Relaxed structures from a DFT study of Pd at the Σ9 (111)/(-1-15)[1-10] asymmetric tilt grain boundary in fcc Cu

They can include metastable forms and reference structures, such as a clean host or a free molecule. Learned potentials proposed many of the starting structures, and made any amorphous part.

A periodic cell (Cu215Pd), relaxed in r2SCAN with the first 36 atoms held:
216
Lattice="7.5851 0 0 0 13.1378 0 0 6.1468 25.0538" pbc="T T T"
Cu 1.896 10.55 0.314
Cu 4.425 10.55 0.314
Cu 6.953 10.55 0.314
Cu 0.632 3.901 0.611
Cu 3.16 3.901 0.611
Cu 5.689 3.901 0.611
Cu 0.632 8.397 0.719
Cu 3.16 8.397 0.719
Cu 5.689 8.397 0.719
Cu 0.632 12.744 0.746
Cu 3.16 12.744 0.746
Cu 5.689 12.744 0.746
Cu 1.896 1.789 0.836
Cu 4.425 1.789 0.836
Cu 6.953 1.789 0.836
Cu 1.896 6.117 0.781
Cu 4.425 6.117 0.781
Cu 6.953 6.117 0.781
Cu 0.632 15.671 23.063
Cu 3.16 15.671 23.063
Cu 5.689 15.671 23.063
Cu 1.896 9.427 23.231
Cu 4.425 9.427 23.231
Cu 6.953 9.427 23.231
Cu 0.632 18.055 23.549
Cu 3.16 18.055 23.549
Cu 5.689 18.055 23.549
Cu 0.632 11.553 23.761
Cu 3.16 11.553 23.761
Cu 5.689 11.553 23.761
Cu 0.632 7.413 23.896
Cu 3.16 7.413 23.896
Cu 5.689 7.413 23.896
Cu 1.896 13.727 23.872
Cu 4.425 13.727 23.872
Cu 6.953 13.727 23.872
Cu 0.635 9.907 2.621
Cu 3.164 9.907 2.621
Cu 5.692 9.907 2.621
Cu 1.899 12.037 2.747
Cu 4.427 12.037 2.747
Cu 6.956 12.037 2.747
Cu 0.635 1.086 2.838
Cu 3.163 1.086 2.838
Cu 5.691 1.086 2.838
Cu 1.901 3.298 2.789
Cu 4.429 3.298 2.788
Cu 6.957 3.298 2.789
Cu 0.635 5.449 2.804
Cu 3.164 5.449 2.804
Cu 5.692 5.449 2.804
Cu 1.899 7.674 2.758
Cu 4.428 7.674 2.759
Cu 6.956 7.674 2.758
Cu 1.903 9.164 4.744
Cu 4.432 9.164 4.745
Cu 6.96 9.164 4.744
Cu 0.639 6.952 4.811
Cu 3.167 6.952 4.81
Cu 5.697 6.952 4.809
Cu 0.639 11.329 4.79
Cu 3.167 11.328 4.79
Cu 5.696 11.328 4.79
Cu 0.639 2.57 4.868
Cu 3.168 2.57 4.869
Cu 5.696 2.57 4.869
Cu 1.903 4.749 4.874
Cu 4.431 4.748 4.875
Cu 6.959 4.749 4.874
Cu 1.903 13.513 4.851
Cu 4.431 13.513 4.853
Cu 6.96 13.513 4.852
Cu 0.64 8.433 6.829
Cu 3.167 8.434 6.828
Cu 5.697 8.434 6.828
Cu 1.903 1.847 6.936
Cu 4.432 1.848 6.937
Cu 6.961 1.847 6.936
Cu 1.903 6.236 6.878
Cu 4.431 6.239 6.874
Cu 6.96 6.236 6.878
Cu 1.903 10.606 6.852
Cu 4.431 10.607 6.853
Cu 6.96 10.606 6.852
Cu 0.64 12.805 6.877
Cu 3.168 12.802 6.873
Cu 5.697 12.802 6.873
Cu 0.639 4.019 6.952
Cu 3.167 4.018 6.955
Cu 5.695 4.018 6.955
Cu 0.644 5.517 8.921
Cu 3.179 5.52 8.919
Cu 5.695 5.52 8.919
Cu 1.909 7.729 8.905
Cu 4.437 7.733 8.901
Cu 6.965 7.73 8.905
Cu 0.644 9.873 8.933
Cu 3.171 9.874 8.933
Cu 5.701 9.874 8.933
Cu 1.909 12.089 8.883
Cu 4.438 12.091 8.884
Cu 6.966 12.089 8.883
Cu 0.644 14.282 8.997
Cu 3.171 14.278 8.986
Cu 5.702 14.278 8.986
Cu 1.913 3.281 9.067
Cu 4.436 3.271 9.079
Cu 6.958 3.28 9.067
Cu 1.934 4.829 10.937
Cu 6.944 4.829 10.937
Cu 0.648 7.056 10.932
Cu 3.18 7.057 10.931
Cu 5.701 7.057 10.931
Cu 0.651 11.372 10.879
Cu 3.18 11.373 10.879
Cu 5.706 11.373 10.879
Cu 4.439 4.789 10.957
Cu 1.926 13.535 10.989
Cu 6.954 13.536 10.989
Cu 4.44 13.558 10.984
Cu 1.916 9.264 11.134
Cu 4.444 9.265 11.13
Cu 6.972 9.265 11.135
Cu 3.212 15.772 11.438
Cu 5.668 15.771 11.438
Pd 0.647 15.793 11.45
Cu 0.642 5.511 12.869
Cu 3.171 5.53 12.881
Cu 5.699 5.53 12.881
Cu 1.913 11.848 12.882
Cu 6.971 11.848 12.882
Cu 4.442 11.858 12.878
Cu 1.904 7.709 13.012
Cu 4.434 7.715 13.012
Cu 6.964 7.71 13.012
Cu 4.446 14.359 13.246
Cu 1.935 14.343 13.26
Cu 6.958 14.342 13.26
Cu 0.648 9.838 13.565
Cu 3.177 9.841 13.565
Cu 5.704 9.841 13.564
Cu 1.911 3.605 13.777
Cu 4.434 3.605 13.756
Cu 6.958 3.604 13.776
Cu 0.649 12.726 14.739
Cu 3.179 12.727 14.74
Cu 5.704 12.727 14.74
Cu 1.9 6.082 14.86
Cu 4.432 6.085 14.863
Cu 6.963 6.083 14.861
Cu 1.915 8.483 15.323
Cu 4.443 8.484 15.324
Cu 6.97 8.483 15.323
Cu 0.647 15.118 15.293
Cu 3.179 15.12 15.299
Cu 5.7 15.12 15.299
Cu 1.909 10.874 15.764
Cu 4.437 10.874 15.766
Cu 6.965 10.874 15.764
Cu 0.638 4.321 15.974
Cu 3.167 4.321 15.969
Cu 5.695 4.321 15.968
Cu 1.909 13.419 16.732
Cu 4.438 13.418 16.735
Cu 6.967 13.419 16.731
Cu 0.642 6.862 16.826
Cu 3.17 6.861 16.826
Cu 5.699 6.862 16.826
Cu 0.644 9.262 17.354
Cu 3.172 9.261 17.355
Cu 5.7 9.261 17.355
Cu 1.905 15.817 17.378
Cu 4.433 15.819 17.382
Cu 6.962 15.817 17.378
Cu 0.639 11.637 17.9
Cu 3.167 11.636 17.9
Cu 5.697 11.636 17.9
Cu 1.901 5.107 18.027
Cu 4.43 5.107 18.025
Cu 6.958 5.108 18.027
Cu 0.641 14.149 18.777
Cu 3.169 14.149 18.777
Cu 5.699 14.149 18.777
Cu 1.905 7.607 18.875
Cu 4.433 7.607 18.875
Cu 6.961 7.607 18.875
Cu 1.901 9.98 19.422
Cu 4.43 9.98 19.422
Cu 6.958 9.979 19.422
Cu 0.637 16.575 19.423
Cu 3.165 16.576 19.423
Cu 5.695 16.576 19.423
Cu 1.901 12.378 19.944
Cu 4.429 12.378 19.943
Cu 6.958 12.377 19.944
Cu 0.635 5.836 20.064
Cu 3.164 5.836 20.064
Cu 5.692 5.836 20.064
Cu 1.903 14.942 20.84
Cu 4.431 14.942 20.839
Cu 6.96 14.942 20.84
Cu 0.637 8.373 21.014
Cu 3.165 8.373 21.015
Cu 5.693 8.373 21.015
Cu 0.631 10.759 21.454
Cu 3.16 10.759 21.454
Cu 5.688 10.759 21.455
Cu 1.897 17.275 21.509
Cu 4.426 17.275 21.508
Cu 6.954 17.275 21.509
Cu 0.637 13.159 21.898
Cu 3.166 13.159 21.898
Cu 5.694 13.159 21.898
Cu 1.897 6.527 22.049
Cu 4.425 6.527 22.05
Cu 6.954 6.527 22.049

A periodic cell (Cu215Pd), relaxed in r2SCAN with the first 36 atoms held:
216
Lattice="7.5851 0 0 0 13.1378 0 0 6.1468 25.0538" pbc="T T T"
Cu 1.896 10.55 0.314
Cu 4.425 10.55 0.314
Cu 6.953 10.55 0.314
Cu 0.632 3.901 0.611
Cu 3.16 3.901 0.611
Cu 5.689 3.901 0.611
Cu 0.632 8.397 0.719
Cu 3.16 8.397 0.719
Cu 5.689 8.397 0.719
Cu 0.632 12.744 0.746
Cu 3.16 12.744 0.746
Cu 5.689 12.744 0.746
Cu 1.896 1.789 0.836
Cu 4.425 1.789 0.836
Cu 6.953 1.789 0.836
Cu 1.896 6.117 0.781
Cu 4.425 6.117 0.781
Cu 6.953 6.117 0.781
Cu 0.632 15.671 23.063
Cu 3.16 15.671 23.063
Cu 5.689 15.671 23.063
Cu 1.896 9.427 23.231
Cu 4.425 9.427 23.231
Cu 6.953 9.427 23.231
Cu 0.632 18.055 23.549
Cu 3.16 18.055 23.549
Cu 5.689 18.055 23.549
Cu 0.632 11.553 23.761
Cu 3.16 11.553 23.761
Cu 5.689 11.553 23.761
Cu 0.632 7.413 23.896
Cu 3.16 7.413 23.896
Cu 5.689 7.413 23.896
Cu 1.896 13.727 23.872
Cu 4.425 13.727 23.872
Cu 6.953 13.727 23.872
Cu 0.636 9.897 2.623
Cu 3.164 9.898 2.623
Cu 5.693 9.898 2.622
Cu 1.899 12.029 2.741
Cu 4.428 12.029 2.742
Cu 6.956 12.028 2.741
Cu 0.635 1.08 2.834
Cu 3.164 1.08 2.834
Cu 5.692 1.08 2.834
Cu 1.901 3.293 2.789
Cu 4.43 3.293 2.789
Cu 6.958 3.293 2.789
Cu 0.636 5.442 2.807
Cu 3.164 5.442 2.807
Cu 5.693 5.441 2.807
Cu 1.9 7.664 2.761
Cu 4.428 7.664 2.76
Cu 6.957 7.664 2.761
Cu 1.905 9.148 4.746
Cu 4.433 9.148 4.744
Cu 6.961 9.148 4.746
Cu 0.641 6.936 4.818
Cu 3.169 6.936 4.817
Cu 5.697 6.936 4.818
Cu 0.64 11.315 4.782
Cu 3.168 11.315 4.782
Cu 5.696 11.314 4.782
Cu 1.904 13.502 4.842
Cu 4.432 13.502 4.843
Cu 6.961 13.502 4.842
Cu 0.641 2.561 4.866
Cu 3.169 2.561 4.864
Cu 5.698 2.561 4.864
Cu 1.904 4.736 4.883
Cu 4.433 4.736 4.883
Cu 6.961 4.736 4.883
Cu 0.641 8.412 6.832
Cu 3.169 8.411 6.83
Cu 5.697 8.411 6.83
Cu 1.904 10.588 6.844
Cu 4.433 10.586 6.842
Cu 6.962 10.588 6.844
Cu 1.906 1.834 6.922
Cu 4.434 1.834 6.92
Cu 6.962 1.834 6.922
Cu 1.905 6.213 6.893
Cu 4.433 6.213 6.893
Cu 6.961 6.213 6.893
Cu 0.642 12.784 6.86
Cu 3.169 12.784 6.861
Cu 5.699 12.783 6.86
Cu 0.641 4 6.97
Cu 3.169 3.999 6.967
Cu 5.698 3.999 6.967
Cu 3.173 5.484 8.947
Cu 5.701 5.484 8.947
Cu 1.909 7.706 8.908
Cu 4.438 7.706 8.907
Cu 6.966 7.706 8.908
Cu 0.645 9.858 8.925
Cu 3.173 9.855 8.921
Cu 5.701 9.855 8.92
Cu 1.909 12.072 8.874
Cu 4.439 12.071 8.868
Cu 6.97 12.072 8.873
Cu 0.644 5.487 8.95
Cu 0.646 14.26 8.955
Cu 3.177 14.258 8.958
Cu 5.701 14.258 8.958
Cu 1.91 3.248 9.094
Cu 4.438 3.247 9.09
Cu 6.965 3.248 9.094
Cu 0.649 7.032 10.939
Cu 3.181 7.029 10.933
Cu 5.703 7.03 10.934
Cu 0.651 11.36 10.88
Cu 3.181 11.362 10.861
Cu 5.707 11.363 10.861
Cu 1.912 4.759 10.987
Cu 4.44 4.755 10.984
Cu 6.968 4.759 10.987
Cu 1.913 13.573 10.952
Cu 4.442 13.556 10.962
Cu 6.971 13.572 10.952
Cu 1.92 9.241 11.098
Cu 4.447 9.249 11.109
Cu 6.971 9.242 11.097
Cu 0.649 15.758 11.421
Cu 3.179 15.753 11.423
Cu 5.704 15.753 11.422
Cu 1.945 11.957 12.832
Cu 6.936 11.957 12.832
Cu 0.641 5.554 12.893
Cu 3.173 5.552 12.894
Cu 5.695 5.552 12.894
Cu 4.441 11.892 12.853
Cu 1.923 7.717 13.01
Cu 4.431 7.739 13.014
Cu 6.941 7.718 13.01
Cu 1.919 14.392 13.226
Cu 4.446 14.365 13.227
Cu 6.974 14.392 13.226
Pd 0.647 9.91 13.541
Cu 3.208 9.886 13.564
Cu 5.671 9.885 13.565
Cu 1.906 3.625 13.741
Cu 4.435 3.609 13.725
Cu 6.964 3.625 13.74
Cu 0.648 12.729 14.718
Cu 3.177 12.74 14.73
Cu 5.704 12.74 14.731
Cu 1.902 6.104 14.875
Cu 4.431 6.11 14.873
Cu 6.96 6.104 14.874
Cu 1.931 8.497 15.342
Cu 4.442 8.509 15.33
Cu 6.955 8.497 15.342
Cu 0.647 15.127 15.278
Cu 3.175 15.132 15.277
Cu 5.704 15.133 15.278
Cu 1.911 10.899 15.802
Cu 4.436 10.897 15.783
Cu 6.959 10.9 15.802
Cu 0.639 4.327 15.955
Cu 3.169 4.329 15.953
Cu 5.693 4.33 15.952
Cu 1.907 13.427 16.72
Cu 4.437 13.429 16.723
Cu 6.967 13.428 16.72
Cu 0.641 6.876 16.836
Cu 3.171 6.878 16.837
Cu 5.697 6.878 16.837
Cu 0.643 9.274 17.363
Cu 3.174 9.276 17.37
Cu 5.697 9.276 17.369
Cu 1.905 15.825 17.366
Cu 4.433 15.825 17.367
Cu 6.961 15.826 17.367
Cu 0.639 11.654 17.916
Cu 3.167 11.654 17.911
Cu 5.695 11.654 17.911
Cu 1.902 5.112 18.017
Cu 4.43 5.112 18.017
Cu 6.957 5.111 18.017
Cu 0.641 14.157 18.767
Cu 3.17 14.157 18.767
Cu 5.698 14.157 18.768
Cu 1.904 7.617 18.884
Cu 4.433 7.616 18.887
Cu 6.961 7.616 18.883
Cu 1.901 9.991 19.428
Cu 4.43 9.991 19.433
Cu 6.958 9.991 19.428
Cu 0.637 16.58 19.415
Cu 3.166 16.579 19.416
Cu 5.694 16.579 19.416
Cu 4.429 12.392 19.949
Cu 1.901 12.392 19.95
Cu 6.957 12.392 19.95
Cu 0.635 5.837 20.059
Cu 3.163 5.837 20.059
Cu 5.692 5.837 20.059
Cu 1.903 14.946 20.833
Cu 4.431 14.946 20.834
Cu 6.959 14.946 20.833
Cu 0.636 8.38 21.022
Cu 3.164 8.38 21.023
Cu 5.694 8.38 21.023
Cu 0.631 10.768 21.457
Cu 3.158 10.768 21.457
Cu 5.69 10.768 21.457
Cu 1.897 17.276 21.506
Cu 4.426 17.277 21.506
Cu 6.954 17.276 21.506
Cu 0.637 13.168 21.901
Cu 3.166 13.168 21.901
Cu 5.694 13.168 21.901
Cu 1.897 6.528 22.047
Cu 4.425 6.528 22.047
Cu 6.954 6.528 22.047

A periodic cell (Cu215Pd), relaxed in r2SCAN with the first 36 atoms held:
216
Lattice="7.5851 0 0 0 13.1378 0 0 6.1468 25.0538" pbc="T T T"
Cu 1.896 10.55 0.314
Cu 4.425 10.55 0.314
Cu 6.953 10.55 0.314
Cu 0.632 3.901 0.611
Cu 3.16 3.901 0.611
Cu 5.689 3.901 0.611
Cu 0.632 8.397 0.719
Cu 3.16 8.397 0.719
Cu 5.689 8.397 0.719
Cu 0.632 12.744 0.746
Cu 3.16 12.744 0.746
Cu 5.689 12.744 0.746
Cu 1.896 1.789 0.836
Cu 4.425 1.789 0.836
Cu 6.953 1.789 0.836
Cu 1.896 6.117 0.781
Cu 4.425 6.117 0.781
Cu 6.953 6.117 0.781
Cu 0.632 15.671 23.063
Cu 3.16 15.671 23.063
Cu 5.689 15.671 23.063
Cu 1.896 9.427 23.231
Cu 4.425 9.427 23.231
Cu 6.953 9.427 23.231
Cu 0.632 18.055 23.549
Cu 3.16 18.055 23.549
Cu 5.689 18.055 23.549
Cu 0.632 11.553 23.761
Cu 3.16 11.553 23.761
Cu 5.689 11.553 23.761
Cu 0.632 7.413 23.896
Cu 3.16 7.413 23.896
Cu 5.689 7.413 23.896
Cu 1.896 13.727 23.872
Cu 4.425 13.727 23.872
Cu 6.953 13.727 23.872
Cu 0.636 9.9 2.621
Cu 3.164 9.901 2.621
Cu 5.692 9.9 2.622
Cu 1.899 12.032 2.741
Cu 4.428 12.032 2.741
Cu 6.956 12.032 2.741
Cu 0.635 1.084 2.834
Cu 3.164 1.084 2.834
Cu 5.692 1.084 2.833
Cu 1.901 3.296 2.79
Cu 4.43 3.296 2.789
Cu 6.958 3.296 2.789
Cu 0.636 5.444 2.808
Cu 3.164 5.445 2.808
Cu 5.693 5.444 2.808
Cu 1.9 7.666 2.762
Cu 4.428 7.666 2.761
Cu 6.957 7.666 2.761
Cu 1.905 9.152 4.744
Cu 4.433 9.152 4.744
Cu 6.962 9.152 4.744
Cu 0.64 6.94 4.82
Cu 3.169 6.94 4.82
Cu 5.697 6.94 4.82
Cu 0.64 11.319 4.78
Cu 3.168 11.319 4.78
Cu 5.696 11.32 4.781
Cu 1.904 13.508 4.841
Cu 4.433 13.508 4.84
Cu 6.961 13.508 4.841
Cu 0.641 2.567 4.867
Cu 3.169 2.567 4.867
Cu 5.698 2.566 4.866
Cu 1.905 4.741 4.885
Cu 4.433 4.741 4.886
Cu 6.961 4.741 4.886
Cu 0.641 8.417 6.83
Cu 3.17 8.417 6.83
Cu 5.698 8.418 6.828
Cu 1.905 10.593 6.839
Cu 4.433 10.593 6.84
Cu 6.962 10.593 6.84
Cu 1.906 1.842 6.926
Cu 4.434 1.842 6.925
Cu 6.963 1.842 6.925
Cu 1.905 6.218 6.898
Cu 4.433 6.218 6.9
Cu 6.961 6.218 6.899
Cu 0.642 12.793 6.854
Cu 3.171 12.793 6.854
Cu 5.699 12.794 6.854
Cu 0.641 4.008 6.972
Cu 3.169 4.008 6.972
Cu 5.698 4.007 6.971
Cu 1.91 7.717 8.906
Cu 4.441 7.716 8.907
Cu 6.965 7.716 8.907
Cu 0.645 9.861 8.92
Cu 3.174 9.861 8.921
Cu 5.702 9.863 8.92
Cu 1.911 12.077 8.855
Cu 4.44 12.081 8.858
Cu 6.967 12.081 8.858
Cu 0.646 5.496 8.962
Cu 3.172 5.496 8.963
Cu 5.701 5.493 8.961
Cu 0.646 14.268 8.963
Cu 3.175 14.268 8.963
Cu 5.703 14.267 8.962
Cu 1.909 3.263 9.093
Cu 4.438 3.259 9.093
Cu 6.966 3.26 9.093
Cu 0.648 11.377 10.847
Cu 3.185 11.377 10.847
Cu 0.651 7.066 10.933
Cu 3.179 7.067 10.933
Cu 5.708 7.053 10.94
Cu 5.709 11.379 10.851
Cu 1.914 13.536 10.948
Cu 1.912 4.759 11.009
Cu 4.439 4.756 11.002
Cu 6.97 4.756 11.001
Cu 4.445 13.554 10.961
Cu 6.968 13.554 10.961
Cu 1.918 9.28 11.125
Cu 4.449 9.275 11.119
Cu 6.973 9.275 11.118
Cu 0.649 15.721 11.373
Cu 3.178 15.721 11.375
Cu 5.707 15.742 11.411
Cu 1.914 11.833 12.843
Cu 4.44 11.873 12.843
Cu 6.972 11.873 12.844
Cu 0.618 5.632 12.886
Cu 3.191 5.632 12.886
Cu 5.698 5.598 12.894
Cu 1.905 7.773 13.025
Cu 4.439 7.775 13.025
Cu 6.956 7.775 13.025
Cu 1.921 14.273 13.211
Cu 4.446 14.375 13.222
Cu 6.98 14.375 13.222
Pd 1.905 3.594 13.642
Cu 0.643 9.883 13.617
Cu 3.18 9.882 13.617
Cu 5.704 9.894 13.606
Cu 4.47 3.638 13.716
Cu 6.926 3.637 13.715
Cu 0.648 12.711 14.715
Cu 3.181 12.711 14.715
Cu 5.707 12.734 14.71
Cu 1.902 6.113 14.877
Cu 4.432 6.114 14.883
Cu 6.957 6.115 14.883
Cu 1.913 8.502 15.348
Cu 4.443 8.506 15.347
Cu 6.969 8.507 15.347
Cu 0.638 15.105 15.278
Cu 3.186 15.105 15.277
Cu 5.705 15.132 15.268
Cu 1.911 10.89 15.796
Cu 4.443 10.895 15.794
Cu 6.963 10.896 15.793
Cu 0.634 4.323 15.952
Cu 3.167 4.323 15.953
Cu 5.694 4.33 15.955
Cu 1.911 13.415 16.712
Cu 4.441 13.42 16.712
Cu 6.966 13.419 16.712
Cu 0.641 6.875 16.845
Cu 3.17 6.875 16.844
Cu 5.698 6.877 16.847
Cu 0.642 9.274 17.375
Cu 3.173 9.274 17.375
Cu 5.7 9.275 17.377
Cu 1.905 15.817 17.357
Cu 4.434 15.819 17.362
Cu 6.96 15.819 17.362
Cu 0.64 11.651 17.914
Cu 3.17 11.651 17.914
Cu 5.698 11.653 17.915
Cu 1.9 5.105 18.016
Cu 4.427 5.106 18.016
Cu 6.959 5.106 18.016
Cu 0.642 14.152 18.76
Cu 3.17 14.152 18.76
Cu 5.699 14.152 18.763
Cu 1.904 7.614 18.89
Cu 4.433 7.614 18.892
Cu 6.961 7.615 18.893
Cu 1.903 9.989 19.434
Cu 4.431 9.989 19.436
Cu 6.959 9.989 19.436
Cu 0.638 16.574 19.41
Cu 3.164 16.574 19.41
Cu 5.694 16.575 19.413
Cu 1.902 12.391 19.95
Cu 4.43 12.391 19.95
Cu 6.959 12.391 19.951
Cu 0.635 5.832 20.059
Cu 3.162 5.832 20.059
Cu 5.691 5.832 20.058
Cu 1.903 14.943 20.829
Cu 4.431 14.943 20.829
Cu 6.96 14.943 20.829
Cu 0.637 8.379 21.026
Cu 3.165 8.379 21.026
Cu 5.693 8.38 21.029
Cu 0.632 10.768 21.459
Cu 3.16 10.768 21.459
Cu 5.689 10.769 21.459
Cu 1.897 17.273 21.504
Cu 4.425 17.273 21.504
Cu 6.955 17.273 21.504
Cu 0.638 13.168 21.901
Cu 3.166 13.168 21.901
Cu 5.694 13.168 21.901
Cu 1.897 6.525 22.047
Cu 4.425 6.525 22.047
Cu 6.953 6.525 22.046

A periodic cell (Cu215Pd), relaxed in r2SCAN with the first 36 atoms held:
216
Lattice="7.5851 0 0 0 13.1378 0 0 6.1468 25.0538" pbc="T T T"
Cu 1.896 10.55 0.314
Cu 4.425 10.55 0.314
Cu 6.953 10.55 0.314
Cu 0.632 3.901 0.611
Cu 3.16 3.901 0.611
Cu 5.689 3.901 0.611
Cu 0.632 8.397 0.719
Cu 3.16 8.397 0.719
Cu 5.689 8.397 0.719
Cu 0.632 12.744 0.746
Cu 3.16 12.744 0.746
Cu 5.689 12.744 0.746
Cu 1.896 1.789 0.836
Cu 4.425 1.789 0.836
Cu 6.953 1.789 0.836
Cu 1.896 6.117 0.781
Cu 4.425 6.117 0.781
Cu 6.953 6.117 0.781
Cu 0.632 15.671 23.063
Cu 3.16 15.671 23.063
Cu 5.689 15.671 23.063
Cu 1.896 9.427 23.231
Cu 4.425 9.427 23.231
Cu 6.953 9.427 23.231
Cu 0.632 18.055 23.549
Cu 3.16 18.055 23.549
Cu 5.689 18.055 23.549
Cu 0.632 11.553 23.761
Cu 3.16 11.553 23.761
Cu 5.689 11.553 23.761
Cu 0.632 7.413 23.896
Cu 3.16 7.413 23.896
Cu 5.689 7.413 23.896
Cu 1.896 13.727 23.872
Cu 4.425 13.727 23.872
Cu 6.953 13.727 23.872
Cu 0.635 9.905 2.621
Cu 3.164 9.905 2.621
Cu 5.692 9.905 2.619
Cu 1.899 12.038 2.738
Cu 4.427 12.038 2.738
Cu 6.955 12.038 2.738
Cu 0.635 1.094 2.829
Cu 3.164 1.094 2.829
Cu 5.692 1.094 2.829
Cu 1.901 3.306 2.788
Cu 4.43 3.306 2.788
Cu 6.958 3.306 2.788
Cu 0.636 5.453 2.813
Cu 3.164 5.453 2.813
Cu 5.692 5.453 2.813
Cu 1.9 7.671 2.764
Cu 4.428 7.671 2.764
Cu 6.956 7.671 2.764
Cu 1.903 9.16 4.748
Cu 4.432 9.16 4.747
Cu 6.959 9.16 4.748
Cu 0.64 6.952 4.826
Cu 3.168 6.952 4.826
Cu 5.696 6.951 4.828
Cu 0.639 11.329 4.773
Cu 3.167 11.329 4.773
Cu 5.695 11.329 4.773
Cu 1.903 13.524 4.829
Cu 4.431 13.524 4.828
Cu 6.961 13.524 4.828
Cu 0.64 2.582 4.863
Cu 3.168 2.582 4.863
Cu 5.697 2.582 4.864
Cu 1.903 4.755 4.892
Cu 4.432 4.755 4.892
Cu 6.96 4.755 4.892
Cu 0.639 8.432 6.842
Cu 3.168 8.431 6.841
Cu 5.696 8.431 6.844
Cu 1.903 10.609 6.832
Cu 4.431 10.609 6.833
Cu 6.96 10.608 6.833
Cu 0.642 12.814 6.833
Cu 3.169 12.813 6.833
Cu 5.698 12.816 6.829
Cu 1.905 1.862 6.918
Cu 4.433 1.863 6.917
Cu 6.962 1.863 6.917
Cu 1.903 6.239 6.909
Cu 4.431 6.238 6.908
Cu 6.96 6.238 6.908
Cu 0.64 4.025 6.979
Cu 3.168 4.025 6.979
Cu 5.697 4.026 6.98
Cu 1.911 12.111 8.83
Cu 4.444 12.117 8.823
Cu 6.963 12.117 8.824
Cu 1.908 7.739 8.934
Cu 4.434 7.739 8.932
Cu 6.967 7.739 8.932
Cu 0.638 9.893 8.915
Cu 3.178 9.893 8.914
Cu 5.7 9.887 8.919
Cu 0.645 14.288 8.95
Cu 3.174 14.288 8.95
Cu 5.702 14.293 8.945
Cu 0.644 5.516 8.963
Cu 3.172 5.515 8.963
Cu 5.701 5.519 8.965
Cu 1.909 3.273 9.104
Cu 4.437 3.276 9.105
Cu 6.966 3.276 9.106
Cu 5.707 11.445 10.814
Cu 0.625 11.475 10.804
Cu 3.205 11.477 10.804
Cu 1.91 4.779 10.998
Cu 4.439 4.786 10.998
Cu 6.966 4.786 10.998
Cu 0.638 7.044 10.968
Cu 3.185 7.042 10.967
Cu 5.704 7.075 10.96
Cu 1.911 13.61 10.952
Cu 4.446 13.616 10.953
Cu 6.963 13.615 10.953
Cu 4.483 9.323 11.147
Cu 6.938 9.322 11.146
Pd 1.918 9.335 11.226
Cu 0.647 15.781 11.459
Cu 3.175 15.78 11.459
Cu 5.704 15.785 11.454
Cu 1.912 11.832 12.81
Cu 4.441 11.843 12.824
Cu 6.968 11.843 12.825
Cu 0.64 5.546 12.918
Cu 3.17 5.547 12.918
Cu 5.697 5.567 12.91
Cu 4.426 7.759 13.034
Cu 6.962 7.758 13.034
Cu 1.901 7.698 13.105
Cu 1.917 14.335 13.229
Cu 4.444 14.343 13.23
Cu 6.974 14.343 13.231
Cu 5.703 9.879 13.64
Cu 1.906 3.591 13.73
Cu 4.439 3.599 13.728
Cu 6.96 3.599 13.727
Cu 0.646 9.882 13.672
Cu 3.175 9.882 13.675
Cu 0.651 12.691 14.698
Cu 3.174 12.691 14.698
Cu 5.705 12.696 14.702
Cu 1.902 6.078 14.912
Cu 4.429 6.102 14.89
Cu 6.96 6.102 14.89
Cu 0.645 15.098 15.269
Cu 3.175 15.098 15.269
Cu 5.703 15.103 15.27
Cu 1.914 8.485 15.386
Cu 4.445 8.488 15.364
Cu 6.969 8.489 15.364
Cu 1.909 10.883 15.821
Cu 4.437 10.882 15.81
Cu 6.966 10.882 15.809
Cu 0.631 4.297 15.948
Cu 3.171 4.298 15.948
Cu 5.694 4.308 15.944
Cu 1.909 13.401 16.702
Cu 4.437 13.4 16.702
Cu 6.966 13.401 16.702
Cu 0.637 6.862 16.862
Cu 3.173 6.862 16.862
Cu 5.698 6.862 16.858
Cu 0.641 9.265 17.392
Cu 3.175 9.265 17.392
Cu 5.7 9.263 17.39
Cu 1.904 15.801 17.357
Cu 4.434 15.801 17.358
Cu 6.959 15.801 17.358
Cu 0.639 11.646 17.926
Cu 3.168 11.646 17.926
Cu 5.696 11.644 17.922
Cu 1.9 5.088 18.01
Cu 4.43 5.088 18.014
Cu 6.956 5.088 18.015
Cu 0.64 14.14 18.756
Cu 3.17 14.14 18.755
Cu 5.698 14.138 18.756
Cu 1.904 7.607 18.902
Cu 4.433 7.606 18.904
Cu 6.96 7.606 18.904
Cu 1.902 9.985 19.443
Cu 4.43 9.984 19.444
Cu 6.959 9.985 19.444
Cu 0.637 16.563 19.409
Cu 3.165 16.562 19.408
Cu 5.694 16.562 19.41
Cu 1.901 12.388 19.956
Cu 4.43 12.387 19.956
Cu 6.957 12.387 19.956
Cu 0.635 5.819 20.057
Cu 3.162 5.819 20.057
Cu 5.691 5.819 20.058
Cu 1.903 14.936 20.826
Cu 4.431 14.936 20.826
Cu 6.96 14.936 20.826
Cu 0.637 8.376 21.035
Cu 3.165 8.376 21.036
Cu 5.694 8.376 21.035
Cu 0.632 10.767 21.463
Cu 3.16 10.767 21.463
Cu 5.689 10.767 21.462
Cu 1.897 17.266 21.504
Cu 4.425 17.266 21.504
Cu 6.954 17.266 21.504
Cu 0.637 13.166 21.904
Cu 3.166 13.166 21.904
Cu 5.694 13.167 21.904
Cu 1.897 6.519 22.045
Cu 4.425 6.519 22.046
Cu 6.954 6.519 22.045
